Computed values

1. CaYScO4 in Pnma: DFT-HSE06 volume 12.6 Å³ per atom
2. Nb4Zn2C in Fd-3m, (211) surface: DFT-r2SCAN surface energy 2.31 J/m²
3. Bi2Er6Mn in #189: r²SCAN+rVV10 (remark: 4f moments left out) largest atomic moment 3.61 μB, magnetisation 0.05 T, size of the spin polarisation at Fermi level 17 %, lead of parallel spins over the best other order 59 meV per magnetic atom
4. ScHf2Ga3 in Imm2: DFT-r2SCAN bulk modulus 114 GPa
5. YRh3B2 in P6/mmm: DFT-r2SCAN volume 13.1 Å³ per atom
6. Cu2HgSe2SiTe2 in #5: DFT-HSE06 formation energy -0.32 eV per atom
7. Rh4SnSb in Cmcm: DFT-r2SCAN net magnetic moment 0.00 μB per atom
8. Ag4Ba3Sn4 in #71, (107) face: DFT-r2SCAN work function 3.47 eV
9. HfLi2Se3 in #12, neutral Se-site vacancy: r²SCAN+rVV10 change of the net moment by a vacancy 0.00 μB
10. AuGeLu in #186: DFT-r2SCAN net magnetic moment 0.00 μB per atom
11. Na2Zn11Mo12O48 in P1: r²SCAN+U formation energy -1.91 eV per atom
12. Ba3O7Sr4 in #71, (107) face: DFT-r2SCAN surface energy 0.47 J/m²
13. Al5Co6Mn in #65, (110) face: DFT-r2SCAN surface energy 2.53 J/m²
14. AlLa3MgO8Sr in #38, (100) face: DFT-r2SCAN surface energy 1.27 J/m²
15. MnIrO4 in Cmmm, (100) surface: DFT-r2SCAN work function 6.52 eV
16. ordered Sc0.5Al0.5N in #26: HSE06 with spin-orbit coupling where it matters, at 300 K density-of-states mass of the electrons in HSE06 0.91 mₑ